Simulation summary

At the r²SCAN+SOC level, Au3Si in Cmmm shows a formation energy of 0.2 eV per atom.
At the PET-OMat-S+D3(BJ) (machine-learned potential) level, Y3H3I2ClBr3 in Cm shows a formation energy of -1.7 eV per atom.